Calculated properties

Q: What does PET-MAD-S 1.6 (machine-learned potential) give for ordered Ba0.5Sr0.5SnN2 [I-4, No. 82] (uniaxial [110] strain of +0.5%)?
A: The volume is 17.7 Å³/atom.

Q: What does hybrid DFT (HSE06) give for Al2NP [Pmn21, No. 31] (biaxially strained by +2% in the (001) plane, cell otherwise fixed)?
A: The computed band gap is 1.01 eV.